Simulation summary

According to r2SCAN-L, YCoFeSi2 [I-4m2] (remark: doubtful: it includes the strain energy of another functional's geometry) has an E_form of -0.69 eV atom⁻¹.

According to GGA-PBEsol, Ti4GeC2P [P-6m2] has an E_form of -1.00 eV atom⁻¹.

At the r²SCAN level, CaMnAsH [P4/nmm] (remark: doubtful: it includes the strain energy of another functional's geometry) shows an E_form of -0.68 eV atom⁻¹.

At the GGA-PBEsol level, MgNb2C [R-3m] shows an E_form of -0.31 eV atom⁻¹.